DFT results

crystal; symmetry; theory; remark; formation energy referenced to the P4̄3m phases of Cd₃ZnTe₄ and Cd₃ZnSe₄ [meV per atom]
ordered Cd₀.₇₅Zn₀.₂₅Te₀.₇₅Se₀.₂₅; R3m; RPBE; doubtful: it includes the strain energy of another functional's geometry; 10.68